Computed values

Crystal; Symmetry; System; Theory; Computed energy band gap [eV]
BeSe0.246S0.754; F-43m; random alloy; HSE06; 3.8